Formula	Case	Theory	Remark	log10 θ$_{eq}$ of the intact molecule at 250 °C, neglecting reactions
SiOCH, modeled as methylated amorphous SiO$_2$ with 2.8 Si-CH$_3$ and 1.4 OH per nm²	NH3 adsorbed on a full inhibitor layer of bis(dimethylamino)dimethylsilane (bound by SiMe2(NMe2)2 + H* → SiC4H12N* + C2H7N; 0.7 per nm²), cell footprint 1.45 nm², gas pressure set to 10 Pa	transition-state theory on ωB97M-V//r2SCAN+rVV10	r2SCAN+rVV10 missed its lab check on layers' densities and losses; one patch of a glass that a learned potential made; the slab may have a lower form	-6.9